{"formula": "AgS2Ti", "sg": "P6_3/mmc, No. 194", "xc": "r2SCAN", "interband ε_2 at 3 eV": 3.8, "interband ε_2 at 5 eV": 7.1}
{"formula": "Ba2NPtRh", "sg": "P4/mmm, No. 123", "xc": "r²SCAN+rVV10", "interband ε_2 at 3 eV": 11, "interband ε_2 at 5 eV": 5.0}
{"formula": "C2Hf4Se", "sg": "R-3m, No. 166", "xc": "r2SCAN", "interband ε_2 at 3 eV": 7.8, "interband ε_2 at 5 eV": 11}
{"formula": "AgMgSc2", "sg": "Fm-3m, No. 225", "xc": "r2SCAN", "interband ε_2 at 0.5 eV": 45, "interband ε_2 at 0.75 eV": 20, "interband ε_2 at 1 eV": 18, "interband ε_2 at 1.25 eV": 15, "interband ε_2 at 1.5 eV": 11, "interband ε_2 at 2 eV": 12}
{"formula": "Ga2GeLa", "sg": "P4/mmm, No. 123", "xc": "r2SCAN", "interband ε_2 at 3 eV": 9.5, "interband ε_2 at 5 eV": 6.1}
{"formula": "Co2IrZr5", "sg": "I4/mcm, No. 140", "xc": "r2SCAN", "interband ε_2 at 0.5 eV": 86, "interband ε_2 at 0.75 eV": 67, "interband ε_2 at 1 eV": 50, "interband ε_2 at 1.25 eV": 41, "interband ε_2 at 1.5 eV": 32, "interband ε_2 at 2 eV": 25}
{"formula": "CoCuTi2", "sg": "Fm-3m, No. 225", "xc": "r2SCAN", "interband ε_2 at 3 eV": 18, "interband ε_2 at 5 eV": 8.4}
{"formula": "TiPS", "sg": "Immm", "xc": "r2SCAN", "interband ε_2 at 0.5 eV": 34, "interband ε_2 at 0.75 eV": 16, "interband ε_2 at 1 eV": 9.9, "interband ε_2 at 1.25 eV": 8.6, "interband ε_2 at 1.5 eV": 11, "interband ε_2 at 2 eV": 13}
{"formula": "Ca2IrNPt", "sg": "P4/mmm, No. 123", "xc": "r2SCAN", "interband ε_2 at 0.5 eV": 54, "interband ε_2 at 0.75 eV": 45, "interband ε_2 at 1 eV": 38, "interband ε_2 at 1.25 eV": 31, "interband ε_2 at 1.5 eV": 20, "interband ε_2 at 2 eV": 12}
{"formula": "AsC2GeMn4", "sg": "P-6m2, No. 187", "xc": "r2SCAN", "interband ε_2 at 0.5 eV": 41, "interband ε_2 at 0.75 eV": 46, "interband ε_2 at 1 eV": 37, "interband ε_2 at 1.25 eV": 35, "interband ε_2 at 1.5 eV": 29, "interband ε_2 at 2 eV": 22}
{"formula": "Ca3LaPt8", "sg": "R3m", "xc": "r2SCAN", "interband ε_2 at 3 eV": 12, "interband ε_2 at 5 eV": 6.3}
{"formula": "Sc5Ga5Al2", "sg": "C2/m", "xc": "r2SCAN", "interband ε_2 at 0.5 eV": 69, "interband ε_2 at 0.75 eV": 50, "interband ε_2 at 1 eV": 37, "interband ε_2 at 1.25 eV": 27, "interband ε_2 at 1.5 eV": 21, "interband ε_2 at 2 eV": 19}